{"formula": "Ga4ZnTaHfGe", "sg": "Pmm2", "case": "spin-orbit: if heavy", "xc": "the Boltzmann equation for a metal (on r²SCAN's electron-phonon coupling, with PBEsol's spin-orbit correction)", "phonon contribution to the electrical resistivity at 300 K [μΩ·cm]": 15.02, "r2SCAN electron-phonon resistivity at 300 K in the lowest-resistivity direction, including any SOC correction [μΩ·cm]": 10.31, "resistivity anisotropy ρ_max/ρ_min (r2SCAN, with any spin-orbit correction)": 3.44, "electron mean free path λ at 300 K (r2SCAN, with any SOC correction) [nm]": 22.5, "r2SCAN Drude scattering time τ of electrons at 300 K, including any SOC correction [fs]": 29.2, "300 K resistivity of 8-nm-wide square nanowires from r2SCAN, corrected for spin-orbit interaction where applicable [μΩ·cm]": 37.6}
{"formula": "V2MoC3", "sg": "P-6m2", "case": "spin-orbit: if heavy", "xc": "phonons alone in r²SCAN, at 300 K", "phonon contribution to the electrical resistivity at 300 K [μΩ·cm]": 41.30, "electron mean free path λ at 300 K (r2SCAN, with any SOC correction) [nm]": 3.4}